Calculated properties

crystal & symmetry & case & theory & remark & result \\
\hline
Rh(acac)3* → Rh(CH$_3$C(O)CHC(CH$_2$)O)(acac)2* + H* on Rh(211) with 10.1 H nm⁻² preadsorbed & - & 1.78 nm² cell, acac: acetylacetonate & harmonic transition-state theory on RPBE//rev-vdW-DF2 & any barrier to entering the layer is left out; may be too fast, as any rise to the separated fragments isn't counted & log10 γ (reaction probability per gas-phase collision with the surface, no blocking by the layer, 300 °C) -22.8 \\
SiMe3Cl adsorbed on bare diamond(100), with symmetric dimers (2×1) & - & coverage 0.99 per nm², reacted: split into SiC2H6Cl (on C) and CH3 (on C), 1 Si-C bond opened & RPBE-D3//r2SCAN+rVV10 & the same calculation in r2SCAN+rVV10 missed its lab check; other products may be lower & reactive adsorption energy from the gas (negative if exothermic) -2.85 eV \\
SiHF$_3$* dissociation to SiHF$_2$* + F* on the CoSi$_2$(110) surface exposing both Co and Si & - & - & rev-vdW-DF2 & not checked against measurements & reaction energy with each species adsorbed separately -0.40 eV \\
amorphous In-Ga-Zn oxide (In:Ga:Zn = 2:1:2) & - & O atom (neighbours Zn at 1.91 Å (which has 4 O), Zn at 1.91 Å (4 O), In at 2.07 Å (6 O)), defect-free, quenched sample 7, 1 eV broadening, energy scale calibrated to ZnO's measured peak & r2SCAN with a full core hole & such values missed their lab check; a learned potential made the glass & leading-edge position of the O K-edge XAS at σ$_{abs}$ = 0.25 Mb 531.42 eV; centre of gravity of the oxygen K-edge X-ray absorption spectrum over 528–548 eV 538.29 eV; X-ray absorption peak energy E$_p$ (O K edge, 1st of 2 peaks) 534.4 eV; energy of the 2nd of 2 maxima in the oxygen K-edge X-ray absorption spectrum 546.5 eV \\
α-Al$_2$O$_3$ & - & complex formed by Al-site La and Al-site Si, charge 0, spin 1/2, about C1 symmetry, nucleus: O with 3 Al at 1.81 to 2.01 Å, 2.35 Å from the atom with the most spin & HSE06 & this charge is never the stable one & principal component of A(¹⁷O) with the smallest absolute value -89.8 MHz; intermediate-magnitude principal value of the ¹⁷O hyperfine tensor -90.0 MHz; principal component of A(¹⁷O) with the largest absolute value -128 MHz; core spin-polarisation contribution to A$_{iso}$(¹⁷O) 8.82 MHz \\
surface reaction SiI$_2$N(CH$_3$)$_2$(a) → N(CH$_3$)$_2$(a) + SiI$_2$(a) on (Sc,Si)-terminated ScSi(010) in the c < a < b axis convention & - & - & harmonic transition-state theory on RPBE//rev-vdW-DF2 & a reactant or product has no intact minimum; further bonds break past the saddle & log10 of the forward rate coefficient in s⁻¹ at 200 °C 6.6; log10 of the forward rate coefficient in s⁻¹ at 300 °C 7.8; log10 of the forward rate coefficient in s⁻¹ at 400 °C 8.7 \\
the gas-phase ligand exchange SiH3N(CH3)2 + TiCl4 → SiH2ClN(CH3)2 + TiHCl3 & - & - & ωB97X-D3(BJ) & - & entropy change of the reaction at 298 K and 1 bar 10.6 J/(mol K); ΣZPE(products) − ΣZPE(reactants) -1.3 kJ/mol \\
wurtzite AlN & - & complex formed by N-site S and an Al-site vacancy, in its lowest form at each charge & DD-r2SCAN & not checked against measurements & relaxation volume for q = -2, E$_F$ at the VBM 11.9 Å3; relaxation volume for q = -2, E$_F$ at the CBM -2.1 Å3; rate of change of the formation energy with equibiaxial tensile strain in (001), charge -2, Fermi level at the top of the valence band -498 meV/%; rate of change of the formation energy with uniaxial-stress tensile strain along [100], q = -2, Fermi energy at the valence band edge, lowest value over orientations -192 meV/%; strain coefficient of the formation energy (tension positive) for uniaxial loading along [100] with free lateral relaxation, most positive over orientations, charge -2, Fermi level at E$_V$ -170 meV/% \\
Ir(111)-(2×2) with 0.25 ML of O in fcc sites & - & Ti atom (in Br3Ti; bonded to 3 Br, and to 2 O of the surface) of reacted TiBr4 (split into Br3Ti (on Ir and O) and Br (on Ir)), coverage 0.98 per nm² & r2SCAN ΔSCF on r2SCAN+rVV10 geometries & its lab check passed, but had no case like this; its calibration, in a metal, may not carry over; other products may be lower; less sure for a transition metal in a compound & Ti 2p3/2 BE (vs. E$_F$, one-point calibration to experiment) 455.35 eV \\
the gas-phase abstraction Ir(Me-amd)(CO)2 + CH3 → Ir(CH3NC(CH2)NCH3)(CO)2 + CH4 & - & Me-amd: N,N'-dimethylacetamidinate & PW6B95-D3(BJ)//ωB97X-D3(BJ) & the same calculation in ωB97M-V missed its lab check on activation energies & activation enthalpy at 298 K relative to the separated reactants on the doublet surface 29.5 kJ/mol \\
Ti$_3$SiC$_2$ & P6$_3$/mmc & La diffusing by the vacancy mechanism, on Si's site, paired with a vacancy of Si & r2SCAN & not checked against measurements & impurity–vacancy binding energy (positive if attractive) -0.05 eV \\
NH$_2$/NH-terminated β-Si$_3$N$_4$(0001) (6.0 NH$_2$ nm⁻², 6.0 NH nm⁻²) & - & band of the C-H stretch of CH bonded to two C and Ru (the lower in wavenumber of 2 such; 2 modes per cell) at the reacting site after the step Ru(chd)(CO)3 → Ru(chd)(CO)2* + CO (chd = 1,3-cyclohexadiene), 1.5 nm² cell & PBEsol & such values missed their lab check in r2SCAN+rVV10; the product may have lower forms & harmonic freq. (intensity-weighted avg.) 3046 cm⁻¹ \\
Si3Ge (P-4m2) with B on 1.04% of the Si sites (3.8×10²⁰ cm⁻³) & - & ordered alloy, periodic array of neutral dopants, site beside 4 Si, at the undoped r2SCAN lattice, site symmetry -42m, no spin-orbit coupling & LAK on r2SCAN geometries & not checked against measurements; another form is close in energy, and other methods may prefer it & E$_V$ − E$_F$ 0.181 eV; conduction band minimum relative to the Fermi level 1.080 eV \\
an extra Ga atom in amorphous SiBCN with 8% H & - & charge +1, mean over cells & DD-PBE0 on r2SCAN geometries & not checked against measurements; the glass is a bond-switching model; the guest binds to a flaw of the glass in some cells & migration barrier over 10 Å from the lowest-energy site 1.91 eV \\
amorphous InGaZnO4 of low density (5.24 g/cm³) & - & O atom (of a hydroxyl; neighbours In at 2.17 Å (which has 6 O), In at 2.17 Å (6 O); H at 0.973 Å; 0.97 Å from the defect) at interstitial H (charge +1; as a hydroxyl; nearest metals In at 2.4 Å, In at 2.6 Å, Ga at 2.9 Å, Ga at 3.0 Å and Zn at 3.2 Å) & r2SCAN with a full core hole & such values missed their lab check; a learned potential made the glass & E$_{onset}$(with defect) − E$_{onset}$(without defect) for the same atom's O K-edge absorption 1.91 eV; O K-edge XAS centroid shift vs. the same atom in the defect-free structure 0.59 eV \\
gas-phase dissociative ionization e⁻ + TiF(NMe2) → TiF + NMe2⁺ (rearranged) + 2 e⁻ & - & - & ωB97M-V//ωB97X-D3(BJ) & not checked against measurements & thermochemical threshold at 0 K 9.20 eV \\
MoP & P$\bar{6}$m2 & Sn diffusing by the vacancy mechanism, on Mo's site, paired with a vacancy of Mo, rich limits set by the pure elements or spontaneous vacancies, ignoring other compounds & r2SCAN & this method missed its lab check; a structure wasn't relaxed in its final electronic state; an upper bound; diffusion in real samples may be far faster & activation energy for diffusion including vacancy formation in the molybdenum-rich limit 5.57 eV; activation energy for diffusion including vacancy formation in the phosphorus-rich limit 4.16 eV \\
Ge–Ge bond scission in the Ge model cluster Ge(GeH$_3$)(OH)F–GeH$_3$ by F⁻(aq) & - & 3 further explicit waters, etchant at 1 mol/L, associative path & ωB97M-V/SMD//B3LYP-D4 & this method missed its lab check & G$_{rel}$ of the product complex (25 °C, reference: infinitely separated reactants) 0.2 kJ/mol \\
gas-phase proton-transfer reaction SiBr(OH)$_3$ + H$_2$O → Si(OH)$_4$ + HBr & - & - & ωB97M-V//ωB97X-D3(BJ) & - & ΔH of reaction at 298 K -23.4 kJ/mol; ΔG of reaction at 100 °C and 1 bar -18.0 kJ/mol; ΔG of reaction at 200 °C and 1 bar -16.7 kJ/mol; ΔG of reaction at 300 °C and 1 bar -15.6 kJ/mol; ΔG of reaction at 400 °C and 1 bar -14.7 kJ/mol \\
gaseous IrH(PF3) & - & name: hydrido(trifluorophosphine)iridium & binary-encounter-Bethe (BEB) theory on G0W0 levels//ωB97X-D3(BJ) & not checked against measurements & electron-impact ionisation rate coefficient for Maxwellian electrons at kT = 2 eV 8.4e-16 m³/s; electron-impact ionisation rate coefficient for Maxwellian electrons at kT = 3 eV 4.9e-15 m³/s; electron-impact ionisation rate coefficient for Maxwellian electrons at kT = 5 eV 2.4e-14 m³/s; electron-impact ionisation rate coefficient for Maxwellian electrons at kT = 10 eV 1.1e-13 m³/s \\
tetragonal BaTiO$_3$ & - & Ba-site Mn, with the pure elements as reservoirs & HSE06 & the perfect host is probably unstable at 0 K; a hybrid suits this metal reservoir poorly; not checked against measurements & formation energy for E$_F$ in the middle of the band gap 2.40 eV; equilibrium charge state for a mid-gap Fermi level 1 e; E$_f$(q = +1, E$_F$ = E$_{VBM}$) 0.73 eV; E$_f$(q = 0, E$_F$ = E$_{VBM}$) 2.96 eV; E$_f$(q = -1, E$_F$ = E$_{VBM}$) 6.24 eV \\
reaction PtO(Cp)* → Pt(Cp)* + O* on Pt(111) & - & - & harmonic transition-state theory on optB88-vdW//rev-vdW-DF2 & the same calculation in rev-vdW-DF2 missed its lab check on barriers & log10 of the reverse rate constant in s⁻¹ at 300 °C, per site at unit coverages 6.4 \\
gaseous RhCl(CO)2 & - & name: dicarbonylchlororhodium & binary-encounter-Bethe (BEB) theory on G0W0 levels//ωB97X-D3(BJ) & not checked against measurements & electron-impact ionisation rate coefficient for Maxwellian electrons at kT = 2 eV 4.3e-16 m³/s; electron-impact ionisation rate coefficient for Maxwellian electrons at kT = 3 eV 3.3e-15 m³/s; electron-impact ionisation rate coefficient for Maxwellian electrons at kT = 5 eV 2e-14 m³/s; electron-impact ionisation rate coefficient for Maxwellian electrons at kT = 10 eV 1e-13 m³/s \\
zinc-blende Ge$_{0.5}$Si$_{0.5}$ & - & Si-site Rh, ordered model, neutral, 1 unpaired electron & r2SCAN & rough, as its electronic state depends on the k-points & Rh off-site displacement Δr 0.07 Å \\
reactant complex of the gas-phase oxidative addition Ru(acac)2(CO) + SiH2Cl2 → RuH(SiHCl2)(acac)2(CO) & - & singlet; acac: acetylacetonate & r2SCAN-D4//ωB97X-D3(BJ) & not checked against measurements & relative enthalpy ΔH at 298 K (isolated reactants taken as zero) -47.2 kJ/mol \\
the reaction TiI4(g) + 6 SiHCl3(g) → TiSi2(s) + 4 SiCl3I(g) + 6 HCl(g) & - & - & r2SCAN+rVV10//rev-vdW-DF2 & this method missed its lab check, putting depositions too far uphill & ΔE$_{rxn}$ (electronic) 5.39 eV; ΔG at 200 °C with each gas at 1 bar 3.61 eV; ΔG at 300 °C with each gas at 1 bar 3.26 eV; ΔG at 400 °C with each gas at 1 bar 2.91 eV \\
monoclinic HfO2 & P21/c & Lu on Hf's site next to a vacancy of O, charge 0, spin 1/2, on the O site with 3 Hf at a mean 2.08 Å, about C1 symmetry, nucleus: O with 3 Hf at 2.05 to 2.11 Å, 2.11 Å from the atom with the most spin & HSE06 & - & ¹⁷O A$_{iso}$ -5.50 MHz; anisotropic part b of the ¹⁷O hyperfine interaction (A∥ = a$_{iso}$ + 2b) -3.22 MHz; Voronoi atomic spin population ρ 0.050 electrons; s-orbital spin population in the atom's PAW sphere 0.001 electrons; atomic p spin population ρ$_p$ (PAW sphere) 0.008 electrons \\
AlH(CH$_3$)$_2$ on Al-terminated Al$_3$Ta(110) with 8.6 preadsorbed CH$_3$O per nm² & - & 1.4 nm² cell & r2SCAN+rVV10//rev-vdW-DF2 & the same calculation in rev-vdW-DF2 missed its lab check on clean surfaces; the surface itself rearranges; the layer rearranges into a higher form than its reference, and a lower one may exist; an adsorbed state may be short-lived; the layer has a lower arrangement that the search missed; it binds differently on the clean surface & change in adsorption energy relative to the clean surface (positive = weaker binding) 1.52 eV \\
step 1,3-cyclohexadiene* → cyclo[CH$_2$CHCHCHCHCH]* + H* on Mo(110) bearing a precoverage of 5.3 I atoms per nm² & - & 1.12 nm² cell, chd: 1,3-cyclohexadiene & harmonic transition-state theory on optB88-vdW//rev-vdW-DF2 & the same calculation in rev-vdW-DF2 missed its lab check on clean surfaces' barriers; the layer rearranges into a higher form than its reference, and a lower one may exist; may be too fast, as any rise to the separated fragments isn't counted & log10 of the forward rate coefficient in s⁻¹ at 200 °C 12.7; log10 of the forward rate coefficient in s⁻¹ at 300 °C 12.8; log10 of the forward rate coefficient in s⁻¹ at 400 °C 12.9 \\
hydrogen-terminated silicon (100)-(2×1) with one hydrogen atom at each end of every dimer & - & band of the Hf-O stretch of O bonded to C and Hf (one mode per cell) at the reacting site after the step Si-H* + Hf(MeCp)2Me(OMe) → Si-Hf(MeCp)2(OMe)* + CH4, 1.2 nm² cell & PBEsol & not checked against measurements; the product may have lower forms; rough, from few k-points & infrared intensity per cell, sum of the two in-plane polarizations 54 km/mol \\
SiMe2(NMe2)2 adsorbed on fluorinated bixbyite In2O3(111), with 3.4 bridging F per nm² & - & coverage 0.56 per nm², intact & rev-vdW-DF2//r2SCAN+rVV10 & not checked against measurements; a bond of the surface opens & binding energy to the surface (negative if bound) -1.11 eV \\
Ge-centred dangling bond with Si₂Ge back-bonds near the SiO$_2$/Si$_{0.5}$Ge$_{0.5}$(001) interface with Si$_{0.5}$Ge$_{0.5}$ at its own relaxed lattice constant & - & 0.5 Å into the Si0.5Ge0.5 from interface 2, total charge 0, reaction: Ge• + HCl → Ge-Cl + H & HSE06 & one path at one site in one model; a route with other bond changes is lower; the released atom ends up bonded, not free; not checked against measurements & forward reaction barrier 0.62 eV; reverse barrier 1.24 eV \\